Ge1 Nb1 Sb1 in P4/nmm, nitrogen interstitial (N_i) by r²SCAN -> single-atom nitrogen binding energy in the host -2.02 eV, change in cell volume induced by one extra nitrogen atom 14.3 Å^3, M_tot(host cell + one N atom) − M_tot(host cell) 0.00 μB
Pt7 Ti3 in C2/m, nitrogen interstitial (N_i) by r²SCAN -> single-atom nitrogen binding energy in the host -0.30 eV, change in cell volume induced by one extra nitrogen atom 7.9 Å^3, M_tot(host cell + one N atom) − M_tot(host cell) 0.00 μB
N3 Sc2 Ti2 in C2/m, nitrogen self-interstitial (N_i) by r²SCAN -> single-atom nitrogen binding energy in the host 3.24 eV, change in cell volume induced by one extra nitrogen atom -2.4 Å^3, M_tot(host cell + one N atom) − M_tot(host cell) 0.00 μB
alpha-strontium metasilicate, nitrogen interstitial (N_i) by r²SCAN (remark: with the framework broken) -> single-atom nitrogen binding energy in the host -3.88 eV
Cu3 Ga8 Lu3 in Immm, nitrogen interstitial (N_i) by r²SCAN -> single-atom nitrogen binding energy in the host 0.35 eV, change in cell volume induced by one extra nitrogen atom 9.3 Å^3, M_tot(host cell + one N atom) − M_tot(host cell) 0.00 μB
N1 Zr4 in Cmce, nitrogen self-interstitial (N_i) by r²SCAN -> single-atom nitrogen binding energy in the host 3.96 eV, change in cell volume induced by one extra nitrogen atom -0.2 Å^3, M_tot(host cell + one N atom) − M_tot(host cell) 0.00 μB
F2 Fe2 O1 Se2 Sr2 in I4/mmm, nitrogen interstitial (N_i) by r²SCAN -> single-atom nitrogen binding energy in the host -2.63 eV, change in cell volume induced by one extra nitrogen atom 10.7 Å^3, M_tot(host cell + one N atom) − M_tot(host cell) 1 μB
Sc4In2O9 in P-3c1, interstitial N by r²SCAN -> single-atom nitrogen binding energy in the host -4.42 eV, change in cell volume induced by one extra nitrogen atom 6.7 Å^3, M_tot(host cell + one N atom) − M_tot(host cell) 1 μB
BaCu10P4 in C2/m, interstitial N by GGA-PBEsol -> single-atom nitrogen binding energy in the host -1.24 eV, change in cell volume induced by one extra nitrogen atom 12.5 Å^3, M_tot(host cell + one N atom) − M_tot(host cell) 0.00 μB
RhZn in Pm-3m, interstitial N by r²SCAN -> single-atom nitrogen binding energy in the host -1.77 eV, change in cell volume induced by one extra nitrogen atom 9.8 Å^3, M_tot(host cell + one N atom) − M_tot(host cell) 0.00 μB
Ta3 W5 in Im-3m, nitrogen interstitial (N_i) by r²SCAN -> single-atom nitrogen binding energy in the host 0.81 eV, change in cell volume induced by one extra nitrogen atom 7.8 Å^3, M_tot(host cell + one N atom) − M_tot(host cell) 0.00 μB
Ir2 Rb1 Sb2 in I4/mmm, nitrogen interstitial (N_i) by r2SCAN+rVV10 -> single-atom nitrogen binding energy in the host -1.32 eV, change in cell volume induced by one extra nitrogen atom -3.7 Å^3, M_tot(host cell + one N atom) − M_tot(host cell) 0.00 μB